Calculated properties

We ran r2SCAN with semicore states on an O atom (bonded to 3 Ga at 1.87 to 2.05 Å) in amorphous form of Ga2O3 (quenched, defect-free, sample ID 5) (remark: such values missed their lab check; a learned potential made the glass) and found that its quadrupole coupling C_Q of ¹⁷O is -4.27 MHz.
We ran r2SCAN on HSE06 geometries on Mg on B's site next to Mg on B's site in h-BN (space group P63/mmc) (at the measured lattice, charge -1, spin 1/2, about C1 symmetry, nucleus: Mg with 4 N at 1.89 to 2.37 Å, part of the defect, 2.0 Å from the atom with the most spin) (remark: this charge is never the stable one) and found that its quadrupole coupling eQVzz/h of ²⁵Mg is -15.5 MHz and its net spin on the atom (in its Voronoi cell) is -0.003 electrons.
We ran r2SCAN with a full core hole on an O atom (neighbours Ga at 1.86 Å (which has 4 O), Ga at 1.87 Å (4 O), Zn at 2.32 Å (5 O), In at 2.42 Å (4 O); 3.23 Å from the defect) at an O vacancy (charge 0; the missing O was bonded to 1 In and 1 Ga; nearest metals Ga at 1.6 Å, In at 1.7 Å, Ga at 2.8 Å, Zn at 3.0 Å and Ga at 3.7 Å) in amorphous In-Ga-Zn oxide (In:Ga:Zn = 1:4:1) (remark: such values missed their lab check; a learned potential made the glass) and found that its shift of the onset of the O K-edge absorption (relative to the same atom without the defect) is -0.35 eV and its shift of the centroid of the O K-edge absorption (relative to the same atom without the defect) is 0.05 eV.
We ran PW6B95-D3(BJ)//ωB97X-D3(BJ) on the encounter complex of MoF5 and (CH3)3CNH2 in the gas-phase protolysis yielding Mo((CH3)3CNH)F4 and HF (S = 1/2) (remark: not checked against measurements) and found that its enthalpy at 298 K relative to the separated reactants is -150.1 kJ/mol.
When the C(O)–Mg(Si) center in α-quartz silicon(IV) oxide (space group P3221) (charge-state-specific ground-state geometry) is calculated with HSE (remark: the spin is unsure; the supercell may bias an open shell's anisotropy; not checked against measurements), the lowest principal value of the elastic dipole (positive if it expands the crystal) (charge 0) is -18.6 eV, the middle principal value of the elastic dipole (positive if it expands the crystal) (charge 0) is 1.2 eV and the highest principal value of the elastic dipole (positive if it expands the crystal) (charge 0) is 11.6 eV.
When the point defect Mn(i) in cubic trimolybdenum silicide (space group Pm-3n) is calculated with optB86b-vdW on r2SCAN geometries (remark: not checked against measurements), the solution energy (against bulk Mn) is 4.77 eV.
We ran LDA on r2SCAN+rVV10 geometries on a substrate-free ZrO2 film with a thickness of 6 cation layers, cut parallel to the (001) plane of the polar Pca21 crystal (polar axis: c, cell: 1x2 (53 Å²), adsorbates: OH⁻ (positive face) and H⁺ (negative face), pairs per cell: 1) (remark: not checked against measurements; includes the effect of the field from its faces' net charge; rough, as the bare film leaves this phase) and found that its energy change from the bare film (per pair of charges put on the faces, taking up H2O, negative if favorable) is -0.902 eV.
When the band of the C-H stretch of CH3 bonded to N (the higher in wavenumber of 2 such; 2 modes per cell) at the reacting site before the step NMe2* → MeN=CH2* + H* (earlier: NMe2 is adsorbed alone) on uncovered (0001) face of ruthenium (lateral cell size 1.0 nm²) is calculated with r2SCAN+rVV10 (remark: such values missed their lab check in r2SCAN+rVV10), the harmonic wavenumber (intensity-weighted mean) is 2983 cm-1, the anharmonic wavenumber (Morse estimate) is 2818 cm-1 and the harmonic wavenumber with D in place of H is 2178 cm-1.
When the aqueous cleavage of the Si-O bond of Si(OH)F2-OH by HF2⁻ with NH4⁺ (3 more waters included explicitly, 1 mol dm⁻³ etchant with its components already associated, proceeds associatively) is calculated with ωB97M-V/SMD//B3LYP-D4 (remark: this method missed its lab check; in ωB97M-V/SMD it lies below a neighboring minimum, so is no barrier from that side), the Gibbs energy of the second transition state relative to the separated reactants (H transfer, 25 °C) is 8.5 kJ/mol.
When cubic barium zirconium oxide (space group Pm-3m) (cubic perovskite, uniaxial tension along [100], lateral stresses relaxed) is calculated with r²SCAN, the stiffness of the softest long-wavelength acoustic wave (at 2.5% tensile strain) is 86.4 GPa.
When the point defect Ca(C) in cubic diamond (carbon) (charge state +2, 2 unpaired electrons, free-carrier scattering neglected, defect concentration 1 × 10²⁰ cm⁻³) is calculated with HSE06 (partly with r2SCAN force constants) + T-matrix and Boltzmann transport (remark: the same calculation in r2SCAN missed its lab check on dopants that give free carriers; leaves out scattering by the defect's spin or reorientation; may not be converged in the phonon mesh; rough, as its spin state depends on the k-points), the lattice thermal conductivity at 300 K (free paths limited by boundaries to 20 nm) is 60.6 W/(m K), the lattice thermal conductivity at 300 K (free paths limited by boundaries to 100 nm) is 157 W/(m K) and the lattice thermal conductivity at 300 K (free paths limited by boundaries to 1000 nm) is 295 W/(m K).
When the La(Al)–O(i) center in corundum (aluminum(III) oxide) (charge +2, spin 1, about C1 symmetry, nucleus: O with 1 O at 1.32 Å, 1 Al at 1.79 Å and 1 La at 2.52 Å, part of the defect, 3.96 Å from the atom with the most spin) is calculated with DD-PBE0 on HSE06 geometries, the isotropic ¹⁷O hyperfine coupling a is -24.6 MHz, the axial ¹⁷O hyperfine coupling b (A∥ = a + 2b) is -49.1 MHz, the quadrupole coupling eQVzz/h of ¹⁷O is 15.1 MHz and the net spin on the atom (in its Voronoi cell) is 0.536 electrons.
When In-doped wurtzite ZnO with In on 12.5% of cation sites and charge-compensating vacancies on 6.25% of cation sites (zero external stress, single Zn39In6O48 SQS cell, concerted ferroelectric switching via layered hexagonal geometry) is calculated with r²SCAN (remark: not checked against measurements), the switching barrier is 62.0 meV per formula unit, the energy of the reversed state relative to the start, with the dopants left in place is 7.8 meV per formula unit and the spontaneous polarization (half the charge switched along c) is 66.4 μC/cm².
We ran collision-limit rate theory on ωB97M-V//ωB97X-D3(BJ) on the bimolecular gas-phase exchange HfHI3 + BH3 → HfH2I2 + BH2I (remark: not checked against measurements; no saddle was found, and the real rate may be far lower; the pair may be trapped as a complex) and found that its log10 of an upper bound on the rate constant in cm³ molecule⁻¹ s⁻¹ (100 °C, high-pressure limit) is -25.1, its log10 of an upper bound on the rate constant in cm³ molecule⁻¹ s⁻¹ (200 °C, high-pressure limit) is -21.4, its log10 of an upper bound on the rate constant in cm³ molecule⁻¹ s⁻¹ (300 °C, high-pressure limit) is -18.9 and its log10 of an upper bound on the rate constant in cm³ molecule⁻¹ s⁻¹ (400 °C, high-pressure limit) is -17.2.
When the transition state of the gas-phase protolysis GeCl4 + CH3C(O)OH → GeCl3OC(CH3)(O) + HCl (singlet path) is calculated with ωB97X-D3(BJ), the Ge-Cl distance (breaking bond) is 2.70 Å, the Ge-Cl Mayer bond order (breaking bond) is 0.42, the H-O distance (breaking bond) is 1.24 Å, the H-O Mayer bond order (breaking bond) is 0.40, the Ge-O distance (forming bond) is 1.84 Å and the Ge-O Mayer bond order (forming bond) is 0.77.
We ran harmonic transition-state theory on rev-vdW-DF2 on chd(ads) → cyclo[CH2CHCHCHCHCH](ads) + H(ads) on F-precovered Mo(110) (10.7 F per nm²) (1.12 nm² cell, chd: 1,3-cyclohexadiene) (remark: this method missed its lab check on clean surfaces' barriers; the layer rearranges into a higher form than its reference, and a lower one may exist; the layer has a lower arrangement that the search missed; may be too fast, as any rise to the separated fragments isn't counted) and found that its log10 of the forward rate constant in s⁻¹ (200 °C) is 11.7, its log10 of the forward rate constant in s⁻¹ (300 °C) is 12.0 and its log10 of the forward rate constant in s⁻¹ (400 °C) is 12.2.
When an O atom (bonded to 2 Ga and 1 Zn at 1.83 to 2.04 Å) in amorphous Ga-Zn oxide (Ga:Zn = 5:1) (defect-free, quenched sample 6) is calculated with r2SCAN with semicore states (remark: such values missed their lab check; a learned potential made the glass), the quadrupole coupling C_Q of ¹⁷O is 5.79 MHz.
We ran HSE06 ΔSCF on r2SCAN geometries on the point defect Zn(Cu) in cuprite red copper oxide (charge -1, atom: Zn with 2 O at 1.98 Å and 1 Cu at 2.48 Å, part of the defect) (remark: such values missed their lab check, which had only other elements) and found that its core-level Zn 2p binding-energy shift (relative to Zn on Cu's site at charge +1) is -3.15 eV.
We ran HSE06 on r2SCAN geometries on 90° Shockley partial dislocation with an Pt interstitial in cubic elemental silicon (space group Fd-3m) (Burgers vector 1/6⟨112⟩, line along ⟨110⟩, glide plane (111), core structure: glide set, with the double-period reconstruction, one defect per 15.4 Å of line) (remark: the same calculation in r2SCAN missed its lab check) and found that its binding energy to the dislocation (positive if they attract, Fermi level 0.09 eV above the valence band) is 1.22 eV and its binding energy to the dislocation (positive if they attract, Fermi level 0.97 eV above the valence band) is 1.22 eV.
When an O atom (bonded to 1 In and 3 Zn at 1.92 to 2.10 Å) in amorphous In-Zn mixed oxide with a molar In-to-Zn ratio of 2:1 (quenched, defect-free, sample ID 3) is calculated with r2SCAN with semicore states (remark: such values missed their lab check; a learned potential made the glass), the quadrupole coupling C_Q of ¹⁷O is 2.44 MHz.
When the point defect Sn(Y) in bixbyite yttrium sesquioxide (charge -2, spin 1/2, on the Y site with 6 O at a mean 2.28 Å, about C3 symmetry, nucleus: Sn with 3 O at 2.39 to 2.40 Å, part of the defect and with the most spin) is calculated with r2SCAN on HSE06 geometries (remark: this charge is never the stable one), the net spin on the atom (in its Voronoi cell) is 0.422 electrons.
We ran r2SCAN+rVV10 on C2H4 on pristine TiN(111) with an outermost Ti layer (coverage 1.08 × 10¹⁴ cm⁻², molecular state) (remark: the slab's magnetism is unchecked; the slab's magnetism is probably much exaggerated; at best metastable, as a reacted form is lower in r2SCAN+rVV10) and found that its net Bader charge on the adsorbate is -1.28 e, its work function change on adsorption is -0.47 eV and its magnitude of the adsorbate's Hirshfeld spin moment is 0.02 μB.
When an O atom (bonded to 3 Ta of the surface; one of 3 alike) of reacted RuO4 (split into ORu (on Ta) and 3 × O (on Ta)) on bare Ta(110) (coverage 0.81 per nm²) is calculated with PBEsol ΔSCF on r2SCAN+rVV10 geometries (remark: its lab check passed, but had no case like this; other products may be lower), the core-level O 1s binding energy (from the Fermi level, calibrated to one measured line) is 530.76 eV.
When yttrium diffusion via vacancies in cubic hafnium(IV) carbide (space group Fm-3m) (Hf-site substitutional–vacancy pair, vacancy also on the Hf site) is calculated with optB86b-vdW on r2SCAN geometries (remark: not checked against measurements), the solute-vacancy binding energy (positive if they attract) is 0.76 eV.
We ran HSE on interstitial H in amorphous In-Hf oxide (In:Hf = 5:1) (155-atom sample no. 4, Fermi level at the conduction band minimum, against ½H2) (remark: a learned potential made the glass; the activation energy is too high, to judge by measurements on In-Ga-Zn oxides) and found that its lowest formation energy plus long-range migration barrier (charge +1) is 0.19 eV.
We ran HSE on the F(N)–Mg(Ga) center in wurtzite gallium mononitride (charge 0, spin 1/2, about C1 symmetry, nucleus: N with 4 Ga at 1.94 to 1.95 Å, 1.95 Å from the atom with the most spin) (remark: this charge is never the stable one) and found that its isotropic ¹⁴N hyperfine coupling a is 26.9 MHz, its axial ¹⁴N hyperfine coupling b (A∥ = a + 2b) is 2.90 MHz, its quadrupole coupling eQVzz/h of ¹⁴N is -0.20 MHz, its field-gradient asymmetry η is 0.18, its net spin on the atom (in its Voronoi cell) is 0.065 electrons and its net s spin on the atom (in its PAW sphere) is 0.009 electrons.
When a Ga atom (with a share of the trapped electrons; neighbours O at 1.87, 1.88 and 1.91 Å; nearest metal In at 2.73 Å; 2.6 Å from the defect) at interstitial H (charge -1; as a hydroxyl; nearest metals Ga at 2.6 Å, In at 2.7 Å, In at 2.7 Å, Zn at 2.8 Å and Zn at 2.8 Å) in amorphous In-Ga-Zn oxide (In:Ga:Zn = 3:1:2) is calculated with r²SCAN (remark: not checked against measurements; a learned potential made the glass; metals trap two of the electrons, and in HSE06 such forms are almost never as stable as charge +1; includes a lasting rearrangement of the glass; without the cell's charged background, about 0.2 eV higher per unit of positive charge; with the core hole its sign may differ), the initial-state Ga 1s binding-energy shift (relative to its element's mean in the defect-free film) is 0.33 eV and the initial-state Ga 1s binding-energy shift (relative to the same atom without the defect) is 0.05 eV.
When a Ga atom (bonded to 4 O; 3.44 Å from the defect) at an O vacancy holding one H (charge +1; as H on metal; the missing O was bonded to 3 Ga; nearest metals Ga at 1.8 Å, Ga at 1.8 Å, Ga at 3.3 Å, Ga at 3.4 Å and Ga at 3.4 Å) in amorphous In-Ga-Zn oxide (In:Ga:Zn = 1:3:2) is calculated with r²SCAN (remark: such values missed their lab check; a learned potential made the glass), the quadrupole coupling C_Q of ⁷¹Ga is 23.4 MHz and the field-gradient asymmetry η is 0.51.
When an O atom (bonded to C, and to Hf of the surface; accepting an H bond from O) of intact adsorbed 2,2,6,6-tetramethyl-3,5-heptanedione (enol) on surface-hydroxylated m-HfO2(-111) (2.3 OH_t and 2.3 OH_br per nm²) (at a coverage of 0.57/nm²) is calculated with PBEsol ΔSCF on r2SCAN+rVV10 geometries (remark: its lab check passed, but had no case like this; at best metastable, as a reacted form is lower), the core-level O 1s binding energy (from the vacuum level of the adsorbate-free surface, calibrated to one measured line) is 537.39 eV and the core-level O 1s binding-energy shift (relative to the substrate's own line) is 2.04 eV.
We ran rev-vdW-DF2 on an ordered monolayer of the carboxylic acid C19H38O2 (R-COOH → RCOO* + ½ H2, R = octadecyl) on unpassivated (001) face of β-Mo2N (1-molecule cell, 5.54 molecules/nm²) (remark: this kind of calculation missed its lab check; r2SCAN+rVV10's magnetism here may be an artefact; such tilts were far too large) and found that its tilt of the tails from the surface normal is 22 degrees.
We ran r²SCAN on an hcp Ru(0001) – CsCl-type OsAl(110) heterointerface (listed bottom to top, 10:5 surface-cell match, strain ≤ 2.4%, close-packed rows parallel) (remark: an idealized interface) and found that its interlayer spacing (between the lower Ru and the upper OsAl) is 2.23 Å, its shortest Ru-Al distance (between the lower Ru and the upper OsAl) is 2.62 Å and its shortest Ru-Os distance (between the lower Ru and the upper OsAl) is 2.56 Å.
We ran HSE06 ΔSCF on r2SCAN+rVV10 geometries on a C atom (bonded to H and 2 C) of intact adsorbed pyrrole on TiO2(101) (anatase, clean surface) (at a coverage of 0.86/nm²) and found that its core-level C 1s binding energy (from the vacuum level of the adsorbate-free surface, calibrated to one measured line) is 289.55 eV.